DFT results

Within r2SCAN meta-GGA, an oxygen vacancy next to zirconium substituting for hafnium in baddeleyite-type hafnium(IV) oxide (O site, CN = 3 (Hf), d_avg = 2.08 Å, M = 1 μB (q = +1), 0 μB (q = 0), metastable at q = 0) (remark: the host also self-traps holes; such energies were too low in their lab check) is found to have a vertical emission energy for radiative hole capture at charge state 0 of 2.39 eV and a vertical optical ionization energy, hole to the valence band, initial charge state +1 of 4.25 eV.